Relaxed structures from a DFT study of these cases:
- atomic C on the Si/Ti-terminated Ti5Si3(0001) surface; 2.1 C atoms/nm²
- subsurface interstitial C under the Si/Ti-terminated Ti5Si3(0001) surface; 2.1 C atoms/nm²
- inward diffusion of C at the Si/Ti-terminated Ti5Si3(0001) surface; 2.1 C atoms/nm²
- outward diffusion of C at the Si/Ti-terminated Ti5Si3(0001) surface; 2.1 C atoms/nm²
- the transition state for diffusion of C into the Si/Ti-terminated Ti5Si3(0001) surface; 2.1 C atoms/nm²

They can include metastable forms, forms that only their symmetry keeps from distorting, and reference structures, such as a clean host or a free molecule. Many lattices were held, and may come from another functional. Learned potentials proposed many of the starting structures, and made any amorphous part.

A slab (1 C, 18 Si and 28 Ti atoms), relaxed in rev-vdW-DF2 with the first 16 atoms held:
47
Lattice="7.4436 0 0 -3.7218 6.4463 0 0 0 26.3" pbc="T T F"
Si 2.915 0 5.5
Ti 5.585 0 5.5
Ti 0.929 1.609 5.5
Si -1.458 2.524 5.5
Si 2.264 3.922 5.5
Ti -2.793 4.837 5.5
Ti 3.722 2.149 6.776
Ti 0 4.298 6.776
Ti 1.858 0 8.052
Si 4.529 0 8.052
Ti -0.929 1.609 8.052
Si 1.458 2.524 8.052
Si -2.264 3.922 8.052
Ti 2.793 4.837 8.052
Ti 3.722 2.149 9.328
Ti 0 4.298 9.328
Si 2.923 0 10.603
Ti 5.597 0 10.609
Ti 0.924 1.6 10.609
Si -1.462 2.532 10.603
Si 2.26 3.915 10.603
Ti -2.798 4.847 10.609
Ti 3.722 2.149 11.879
Ti 0 4.298 11.879
Ti 1.851 0 13.15
Ti -0.925 1.603 13.15
Ti 2.797 4.844 13.149
Si 4.523 0 13.156
Si 1.461 2.53 13.157
Si -2.261 3.917 13.156
Ti 3.722 2.149 14.449
Ti 0 4.298 14.449
Ti -2.801 4.851 15.65
Ti 5.602 0 15.65
Ti 0.921 1.595 15.65
Si 2.943 0 15.754
Si -1.471 2.549 15.754
Si 2.25 3.898 15.752
Ti 3.721 2.15 17.128
Ti 0.001 4.298 17.128
Ti 1.741 0.001 18.188
Si 4.47 0.001 18.16
Ti -0.87 1.509 18.189
Si 1.486 2.574 18.161
Si -2.235 3.872 18.16
Ti 2.851 4.937 18.187
C 3.72 6.444 19.068

A slab (1 C, 18 Si and 28 Ti atoms), relaxed in rev-vdW-DF2 with the first 16 atoms held:
47
Lattice="7.4436 0 0 -3.7218 6.4463 0 0 0 26.3" pbc="T T F"
Si 2.915 0 5.5
Ti 5.585 0 5.5
Ti 0.929 1.609 5.5
Si -1.458 2.524 5.5
Si 2.264 3.922 5.5
Ti -2.793 4.837 5.5
Ti 3.722 2.149 6.776
Ti 0 4.298 6.776
Ti 1.858 0 8.052
Si 4.529 0 8.052
Ti -0.929 1.609 8.052
Si 1.458 2.524 8.052
Si -2.264 3.922 8.052
Ti 2.793 4.837 8.052
Ti 3.722 2.149 9.328
Ti 0 4.298 9.328
Si 2.919 0 10.595
Ti 5.597 0 10.62
Ti 0.92 1.598 10.598
Si -1.462 2.534 10.608
Si 2.26 3.913 10.608
Ti 4.642 4.848 10.598
Ti 3.722 2.14 11.877
Ti 0 4.306 11.877
Ti 1.851 0 13.145
Si 1.455 2.532 13.136
Si 5.177 3.915 13.135
Si 4.522 0 13.187
Ti 6.514 1.608 13.164
Ti 2.792 4.839 13.164
Ti 3.708 2.149 14.447
Ti -0.014 4.298 14.447
Ti 0.877 1.599 15.603
Ti 4.599 4.848 15.603
Si 2.886 0 15.703
Ti 5.606 0 15.721
Si 5.953 2.577 15.741
Si 2.231 3.87 15.741
Ti 3.76 1.957 17.185
Ti 0.038 4.49 17.185
Ti 1.254 0 18.069
Si 1.44 2.502 18.127
Si 5.162 3.945 18.127
Ti -0.925 1.821 18.155
Ti 2.797 4.626 18.154
Si 4.809 0 18.486
C 6.718 0 18.882

A slab (1 C, 18 Si and 28 Ti atoms), relaxed in rev-vdW-DF2 with the first 16 atoms held:
47
Lattice="7.4436 0 0 -3.7218 6.4463 0 0 0 26.3" pbc="T T F"
Si 2.915 0 5.5
Ti 5.585 0 5.5
Ti 0.929 1.609 5.5
Si -1.458 2.524 5.5
Si 2.264 3.922 5.5
Ti -2.793 4.837 5.5
Ti 3.722 2.149 6.776
Ti 0 4.298 6.776
Ti 1.858 0 8.052
Si 4.529 0 8.052
Ti -0.929 1.609 8.052
Si 1.458 2.524 8.052
Si -2.264 3.922 8.052
Ti 2.793 4.837 8.052
Ti 3.722 2.149 9.328
Ti 0 4.298 9.328
Si 2.918 0 10.577
Ti 5.596 0 10.63
Ti 0.917 1.597 10.584
Si -1.464 2.536 10.619
Si 2.258 3.911 10.619
Ti 4.638 4.849 10.584
Ti 3.72 2.118 11.881
Ti -0.001 4.328 11.881
Ti 1.841 0 13.103
Si 1.443 2.532 13.104
Si 5.164 3.914 13.104
Ti 6.502 1.603 13.171
Ti 2.78 4.842 13.172
Si 4.511 0 13.267
Ti 3.673 2.183 14.45
Ti -0.048 4.262 14.45
Si 2.883 0 15.642
Ti 0.836 1.596 15.556
Ti 4.558 4.849 15.556
Si 5.9 2.582 15.804
Si 2.178 3.864 15.805
Ti 5.655 -0.001 15.95
Ti 3.648 2.001 17.159
Ti -0.073 4.445 17.159
Ti 1.128 0 17.799
C 6.534 0 18.103
Si 1.31 2.429 18.13
Si 5.032 4.016 18.13
Ti -1.092 1.928 18.302
Ti 2.63 4.517 18.302
Si 4.648 -0.001 18.454

A slab (1 C, 18 Si and 28 Ti atoms), relaxed in rev-vdW-DF2 with the first 16 atoms held:
47
Lattice="7.4436 0 0 -3.7218 6.4463 0 0 0 26.3" pbc="T T F"
Si 2.915 0 5.5
Ti 5.585 0 5.5
Ti 0.929 1.609 5.5
Si -1.458 2.524 5.5
Si 2.264 3.922 5.5
Ti -2.793 4.837 5.5
Ti 3.722 2.149 6.776
Ti 0 4.298 6.776
Ti 1.858 0 8.052
Si 4.529 0 8.052
Ti -0.929 1.609 8.052
Si 1.458 2.524 8.052
Si -2.264 3.922 8.052
Ti 2.793 4.837 8.052
Ti 3.722 2.149 9.328
Ti 0 4.298 9.328
Si 2.918 0 10.617
Ti 5.6 0 10.597
Ti 0.922 1.597 10.596
Si -1.459 2.527 10.618
Si 2.263 3.919 10.618
Ti -2.8 4.849 10.596
Ti 3.722 2.148 11.867
Ti 0 4.298 11.867
Ti 1.782 0 13.195
Si 4.467 0 13.153
Ti -0.89 1.542 13.194
Si 1.489 2.578 13.151
Si -2.233 3.868 13.151
Ti 2.832 4.904 13.194
C 0.001 0 14.431
Ti 3.722 2.15 14.437
Ti 0.001 4.296 14.437
Si 2.997 0 15.72
Ti 5.684 0 15.671
Ti 0.881 1.525 15.67
Si -1.497 2.595 15.725
Si 2.224 3.852 15.725
Ti -2.841 4.922 15.67
Ti 3.723 2.146 17.171
Ti 0.001 4.3 17.171
Ti 1.889 0 18.105
Ti -0.943 1.636 18.107
Ti 2.779 4.811 18.107
Si 4.58 0 18.263
Si 1.434 2.483 18.258
Si -2.287 3.964 18.258

A slab (1 C, 18 Si and 28 Ti atoms), relaxed in rev-vdW-DF2 with the first 16 atoms held:
47
Lattice="7.4436 0 0 -3.7218 6.4463 0 0 0 26.3" pbc="T T F"
Si 2.915 0 5.5
Ti 5.585 0 5.5
Ti 0.929 1.609 5.5
Si -1.458 2.524 5.5
Si 2.264 3.922 5.5
Ti -2.793 4.837 5.5
Ti 3.722 2.149 6.776
Ti 0 4.298 6.776
Ti 1.858 0 8.052
Si 4.529 0 8.052
Ti -0.929 1.609 8.052
Si 1.458 2.524 8.052
Si -2.264 3.922 8.052
Ti 2.793 4.837 8.052
Ti 3.722 2.149 9.328
Ti 0 4.298 9.328
Si 2.921 0 10.603
Ti 5.597 0 10.605
Ti 0.922 1.598 10.605
Si 5.982 2.53 10.602
Si 2.26 3.916 10.602
Ti 4.644 4.848 10.605
Ti 3.72 2.149 11.873
Ti -0.002 4.297 11.873
Ti 1.852 0 13.156
Si 4.525 0 13.161
Ti 6.513 1.607 13.157
Si 1.455 2.525 13.163
Si 5.177 3.921 13.163
Ti 2.791 4.84 13.157
Ti 3.718 2.148 14.423
Ti -0.004 4.299 14.423
Si 2.992 0 15.724
Ti 5.648 0 15.696
Ti 0.888 1.549 15.695
Si 5.939 2.598 15.723
Si 2.217 3.849 15.723
Ti 4.61 4.898 15.695
C 7.438 0 16.963
Ti 3.716 2.148 17.148
Ti -0.006 4.298 17.148
Ti 1.768 0 18.074
Ti 6.55 1.536 18.074
Ti 2.828 4.91 18.073
Si 4.498 0 18.293
Si 1.463 2.545 18.292
Si 5.185 3.901 18.292
